First-principles data

crystal	symmetry	theory	bulk modulus [GPa]
Ti2WIn	Fm-3m	r2SCAN meta-GGA	159
KTa3O8	P21/c	r2SCAN meta-GGA	99
BaSrCeZrO6	P-1	r2SCAN meta-GGA	137
SrZnBi2	I4/mmm	r2SCAN+rVV10	39
Zr2Ti2N3	C2/m	r2SCAN meta-GGA	220
SnV3O9	P-1	r2SCAN+U	39
CaTeO3	P21	r2SCAN meta-GGA	29
Nb2PdTe6	C2/m	r2SCAN+rVV10	33
Dy2Sn2O7	Fd-3m	r2SCAN meta-GGA	190
Ru5Ir4	I4/mmm	r2SCAN meta-GGA	357
Ca2MnTiO6	P21/c	r2SCAN meta-GGA	197
Zr4AlC2	Cmcm	r2SCAN meta-GGA	152